Computed values

crystal, space group, system, functional, remark, result, observed
CaGeN, P4/nmm, "neutral point defect V_Ge, cell size N_atoms = 24", r2SCAN, -, electronic density of states near the Fermi level (within about 0.4 eV) 0.190 states/eV per atom, -
Pt3Pd13, Amm2, "neutral point defect V_Pd (site 6 of 7), cell size N_atoms = 32", r2SCAN, -, average nearest-neighbor outward relaxation at the defect site -0.061 angstrom; max. displacement of host atoms 0.081 angstrom, -
Cs2LiFeCl6, -, "thin (110)-oriented layer, ~14 Å thick", LDA, not the ground state, electron affinity χ 5.9 eV, -
Sc3CP (110) surface, Cmcm, film thickness 6.6 Å, HSE06, -, workfunction 3.4 eV, -
La2Ir2O7, Fd-3m, "P substituting for O (next to 4 La), 1 in 28", r2SCAN+SOC, -, electronic density of states near the Fermi level (within about 0.4 eV) 0.332 states/eV per atom, -
Ni7Cu3, C2/m, -, r2SCAN+rVV10, -, magnetic moment 0.4 μB/atom, "Cu0.3Ni0.7 (alloy): saturation moment per atom = 0.17 μB (150 K, 23.4 nm thick film, at 4.5 kOe, polarized neutron reflectometry)"
EuZnSbF (101) surface, P4/nmm, film thickness 7.7 Å, PBEsol, -, maximum local spin moment 6.769 μ_B, -
Ti2Pt2In, -, "thin (100)-oriented layer, ≈7-Å-thick layer with the outermost Pt substituted by Cu, indices in the ordered crystal's lattice basis", r2SCAN, -, electronic density of states near the Fermi level (within about 0.2 eV) 0.821 states/eV per atom; degree of spin polarisation around E_F 1.42 %; maximum local spin moment 0.675 μ_B, -
Zr2TiSi2 (100) surface, P4/mbm, film thickness 10.2 Å, PET-OMAD-S (machine-learned potential), -, γ_surf 2.4 J/m², -
Rh6Al2B, Fm-3m, "point defect Cd_Al, 1 of 8 replaced", optB88-vdW, -, electronic density of states near the Fermi level (within about 0.4 eV) 0.762 states/eV per atom, -
VNICl3, P-1, "2D form, 2-layer-thick film", rev-vdW-DF2, -, computed band-gap energy 1.1 eV, -
Zr2Pd3NiAl2, P3m1, -, MACE-MPA-0 (machine-learned potential), -, lowest ω_opt(Γ) (< 0 if imaginary) 79.37 1/cm, -
ordered Ga0.2Al0.8N, Cm, "neutral point defect V_Ga, cell size N_atoms = 50", mTASK, -, M_tot per cell 3.001 μ_B; maximum local spin moment 0.534 μ_B, -
Sn4S4Te3Se, Pm, -, LDA, -, electronic density of states near the Fermi level (within about 0.4 eV) 0.222 states/eV per atom, -
Pb3SeTe2, Pmmn, "(010) surface, 6.4 Å film", HSE06, -, computed minimum direct band gap 1.668 eV, -
pyrite-type SiN2, -, "point defect Ru_Si, 1 of 16 replaced", mBEEF, -, computed widest band gap in the vicinity of the Fermi level 3.440 eV, -
Fr3IrF6 (110) surface, Fm-3m, film thickness 13.6 Å, r2SCAN, "doubtful: the cells may differ in a second way, such as a distortion that only some of them made, so their differences needn't come from the stated change", computed band-gap energy 2.3 eV, -
VNiPtSi3, I212121, -, PET-OMat-S (machine-learned potential), -, polycrystalline transverse sound velocity 2.542 km s⁻¹; Debye temperature from elastic constants 346.4 K, -
Ca2SnGeSe4, P2/m, "neutral Se vacancy (next to 3 Ca, 2 Ge and 1 Sn), 32-atom cell", r2SCAN, -, average nearest-neighbor outward relaxation at the defect site -0.035 angstrom; max. displacement of host atoms 0.629 angstrom, -
W3Mo2S5Se5, Cm, "sheet, 1 layer", r2SCAN+D3(BJ)-ATM, -, harmonic average of the effective mass of holes over crystal directions 0.477 m_0, -
Ru2Cu7Al3, P3m1, -, MS1, -, electronic density of states near the Fermi level (within about 0.4 eV) 0.479 states/eV per atom, -
Co3Al4, R-3m, -, HSE06, -, computed band-gap energy 0.0 eV, -
RbBeCl3 (010) surface, Cmc21, film thickness 6.9 Å, WC, -, electron affinity χ 1.4 eV, -
TiNbWCo9, Amm2, "point defect Ir_Co (next to 8 Co, 2 Nb and 2 W), 1 of 18 replaced", r2SCAN, -, electronic density of states near the Fermi level (within about 0.4 eV) 0.805 states/eV per atom, -